{"compound": "gas-phase reaction Al(iBu)3 → AlH(iBu)2 + Me2C=CH2", "method": "CCSD(T)//PBE0-D3(BJ)", "remark": "the same calculation in ωB97M-V missed its lab check", "one-step enthalpy of the transition state relative to the reactants at 298 K [kJ/mol]": 109.7}
{"compound": "the gas-phase reaction WCl5(PH3) → WCl5 + PH3", "method": "a collision-limit estimate on ωB97M-V//PBE0-D3(BJ)", "remark": "not checked against measurements; spin-orbit coupling is treated only roughly", "upper bound on log10(k∞/s⁻¹) at 200 °C": 10.1, "upper bound on log10(k∞/s⁻¹) at 300 °C": 11.2, "upper bound on log10(k∞/s⁻¹) at 400 °C": 12.0}
{"compound": "the gas-phase ion-pair formation e⁻ + Y(OMe)3 → Y(OMe)2⁺ + OCH3⁻ + e⁻", "method": "ωB97M-V//ωB97X-D3(BJ)", "remark": "not checked against measurements", "thermochemical threshold at 0 K [eV]": 8.69}
{"compound": "Mo(110)-(2×1) with 0.5 ML of O in threefold hollow sites", "system": "Zr atom (in C9H17N2Zr; bonded to 2 N and 5 C, and to 2 O of the surface) of reacted ZrCp(NMe2)3 (split into C9H17N2Zr (on Mo and O) and C2H6N (on Mo)), coverage 0.89 per nm²", "method": "r2SCAN+rVV10", "remark": "other products may be lower", "shortest Zr-N bond distance [Å]": 2.09, "Zr-N bond length (max) [Å]": 2.23, "shortest Zr-C bond distance [Å]": 2.53, "Zr-C bond length (max) [Å]": 2.62, "min. Zr-O bond length (to surface) [Å]": 2.18, "length of the longest bond from zirconium to surface oxygen [Å]": 2.22}
{"compound": "gaseous SnCl3(NiPr2)", "system": "name: trichloro(diisopropylamido)tin", "method": "ωB97M-V//ωB97X-D3(BJ)", "remark": "not checked against measurements", "vertical ionisation energy (VIE) [eV]": 8.51, "EA_v [eV]": 0.42, "EA (adiabatic) [eV]": 1.90, "anion vertical electron detachment energy (VEDE) [eV]": 3.27}
{"compound": "wurtzite AlN with Mg on 8.33% of the cation sites and Zr on 8.33% of the cation sites", "system": "(0001) film at +2% biaxial strain, one quasi-random Al40Mg4Zr4N48 cell", "method": "GGA-PBEsol", "remark": "the same calculation in r2SCAN+rVV10 missed its lab check", "ε_∞ perpendicular to c": 5.03, "ε_zz^∞ (z ∥ c)": 5.32}
{"compound": "amorphous InGaZnO4 quenched at 270 K/ps", "system": "O atom (bonded to 2 In and 1 Zn; 2.99 Å from the defect) at an O vacancy holding one H (charge -1; as H on metal; the missing O was bonded to 1 In, 1 Ga and 2 Zn; nearest metals Ga at 1.9 Å, In at 2.2 Å, Zn at 2.2 Å, Zn at 2.7 Å and Zn at 3.6 Å)", "method": "HSE06 on r2SCAN geometries", "remark": "such values missed their lab check; a learned potential made the glass; it may ionize in a larger cell; metals trap two of the electrons, and in HSE06 such forms are almost never as stable as charge +1", "electric quadrupole coupling constant C_Q of the O-17 nucleus [MHz]": 5.93}
{"compound": "gas-phase reaction In(tBu)3 → In(tBu)2 + tBu", "method": "ωB97M(2)//PBE0-D3(BJ)", "remark": "not checked against measurements", "enthalpy of bond dissociation at 298 K [kJ/mol]": 212.4}
{"compound": "zinc oxide", "system": "Pt atom occupying a Zn lattice site (Pt_Zn), charge +1, spin 1/2, about Cs symmetry, nucleus: Zn with 4 O at 1.95 to 2.03 Å, 3.07 Å from the atom with the most spin", "method": "PBEsol on HSE06 geometries", "remark": "rough, as it's sensitive to the k-mesh; the isotropic part lacks core polarization", "a_iso(⁶⁷Zn) [MHz]": -1.65, "⁶⁷Zn dipolar hyperfine coupling T (A∥ = a_iso + 2T) [MHz]": 0.30}
{"compound": "4H-silicon carbide", "space_group": "No. 186", "system": "Cu atom occupying a Si lattice site (Cu_Si), 4H polytype, charge -2, spin 1/2, on the hexagonal site of Si, about Cs symmetry, nucleus: Si with 4 C at 1.81 to 1.91 Å, 3.08 Å from the atom with the most spin, mean of 2 alike", "method": "r2SCAN on HSE06 geometries", "remark": "the isotropic part lacks core polarization", "²⁹Si isotropic hf coupling (A_xx + A_yy + A_zz)/3 [MHz]": -7.79, "axial spin-dipolar term b of the ²⁹Si A-tensor (A∥ = a_iso + 2b) [MHz]": -0.93}
{"compound": "the gas-phase dissociation HCOOH⁺ → O2CH + H⁺", "system": "parent molecule: formic acid", "method": "ωB97M-V//ωB97X-D3(BJ)", "remark": "not checked against measurements", "dissociation energy at 0 K [eV]": 7.07}
{"compound": "atomic Al adsorbed on Al/Ni-terminated NiAl(110) precovered with 10.7 O per nm²", "system": "0.94 nm² cell", "method": "rev-vdW-DF2", "adsorbate net charge from Bader charge analysis [e]": 2.44, "ΔWF on adsorption [eV]": -0.72, "largest harmonic frequency of the adsorbed species [cm^-1]": 462}